Calculated properties

Crystal	Symmetry	Theory	Remark	Energy of formation [eV/atom]
AlB<sub>5</sub>N<sub>3</sub>P<sub>3</sub>	P3m1	DFT-r2SCAN	doubtful: it includes the strain energy of another functional's geometry	-0.30